Calculated properties

[r²SCAN] additional rhenium atom in the amorphous Ti35Al15N50 matrix, relaxed from the largest voids, site-averaged (remark: a learned potential made the glass): Bader charge of Re (at rest) = 0.27 e, Bader volume of Re (at rest) = 18.9 Å³, magnetic moment of Re (at rest) = 0 μB, distance from Re to its nearest atom (at rest) = 2.02 Å
[r²SCAN] an extra Re atom in amorphous Ru50Zr50, relaxed from the largest voids, mean over sites (remark: a learned potential made the glass): Bader charge of Re (at the easiest hop's saddle) = -1.17 e, Bader volume of Re (at the easiest hop's saddle) = 22.9 Å³, magnetic moment of Re (at the easiest hop's saddle) = 0 μB, distance from Re to its nearest atom (at the easiest hop's saddle) = 2.42 Å